Simulation summary

| Compound | Symmetry | Functional | Energy separation between the two highest valence bands [eV] |
|---|---|---|---|
| Mg3SnCl8 | R-3m | r2SCAN+rVV10 | 1.87 |
| Ba$_{2}$SnS$_{3}$F$_{2}$ | Pnma | r²SCAN | 0.00 |
| Fr$_{3}$IrH$_{6}$ | Fm$\bar{3}$m | r²SCAN | 0.00 |
| C18H14Cl4N2O6 | P-1 | r2SCAN+rVV10 | 0.01 |
| Na$_{2}$Ge$_{2}$Se$_{5}$ | Pna2$_{1}$ | r2SCAN+rVV10 | 0.00 |
| K3Y2ScSe6 | C2/m | r2SCAN+rVV10 | 0.00 |
| MgCdS$_{2}$ | P1 | r²SCAN | 0.02 |
| K2CuSb | Cmcm | r2SCAN+rVV10 | 0.38 |
| wurtz-stannite Li$_{2}$CdGeS$_{4}$ | - | r²SCAN | 0.01 |
| BaPdWO$_{6}$ | P312 | r²SCAN | 0.38 |
| C$_{4}$H$_{14}$N$_{2}$O$_{6}$S$_{2}$Zn | C2/c | r2SCAN+rVV10 | 0.00 |
| Ca$_{2}$CuZn$_{2}$As$_{3}$ | P6$_{3}$/mmc | r²SCAN | 0.00 |